Zn$_2$BiS (R$\bar{3}$m) by DFT-r2SCAN -> density of states within about 0.2 eV of the Fermi level 0.236 states/eV per atom, mean Fermi velocity 8.993 10⁵ m/s
antiperovskite Sr$_3$SnO by PET-OMAD-S (machine-learned potential) -> volume 26 Å³ per atom
NaInH$_4$ (Cmcm) by DFT-PBEsol -> formation energy 0.0 eV per atom
Ti$_3$ReAu$_2$ (P4/mmm) by DFT-PBEsol -> elastic constant C13 144.3 GPa, elastic constant C33 219.5 GPa, elastic constant C44 79.08 GPa, largest spin moment on one atom 0.661 μB, Poisson's ratio (Hill average) 0.337, longitudinal speed of sound in a polycrystal 4.605 km/s
ZrVC (Cmmm), constrained to the TiVC lattice by HISS -> calculated band gap 0.0 eV
Mg$_3$Ga$_2$O$_6$ (R3m), -2.4% (0001) biaxial strain by DFT-PBEsol -> lowest optical phonon at the zone centre (negative if imaginary) 58.46 cm⁻¹, mean electronic relative permittivity 3.579, long-wavelength refractive index (mean over directions) 1.892, birefringence (extraordinary less ordinary index) -0.038
ZnAl$_2$SiP$_4$ (I$\bar{4}$2m) by MACE-MPA-0+D3(BJ) (machine-learned potential) -> lowest optical phonon at the zone centre (negative if imaginary) 117.5 cm⁻¹
Sr2AsCl (R-3m), +2% biaxial strain in the (0001) plane by DFT-PBEsol -> volume 31 Å³ per atom
ordered Hf$_{0.5}$Ti$_{0.5}$SeTe (Pm) by r²SCAN+D3(BJ) -> volume 26 Å³ per atom
TiAl (Fd$\bar{3}$m) by vdW-DF2 -> lowest optical phonon at the zone centre (negative if imaginary) 177.6 cm⁻¹
V$_3$Se$_2$ (I4/mmm), constrained to the V$_3$S$_2$ lattice by DFT-r2SCAN -> density of states within about 0.2 eV of the Fermi level 0.599 states/eV per atom
Ta$_2$AlCo$_5$ (C222), under uniaxial strain of +2.4% in the [100] direction by DFT-PBEsol -> net magnetic moment 0.2 μB per atom